1. Zr$_{2}$Ru$_{3}$NiSi$_{2}$Ge (Amm2): vdW-DF2 density of states within about 0.2 eV of the Fermi level 0.637 states/eV per atom
2. ordered Ta$_{0.75}$Nb$_{0.25}$Ru (I4/mmm), +1.6% uniaxial deformation along [110], cell otherwise fixed: vdW-DF3-opt2 density of states within about 0.2 eV of the Fermi level 0.871 states/eV per atom